We ran DFT (PBEsol) on S substituting for Al at the Σ5 (310)[001] symmetric tilt grain boundary in CsCl-type IrAl (one solute atom per 0.85 nm²) (remark: not checked against measurements; the solute relaxes over 1 Å off that site) and found that its min E_seg vs. substitutional solute in bulk IrAl (E_seg < 0: segregation favored) is -1.96 eV.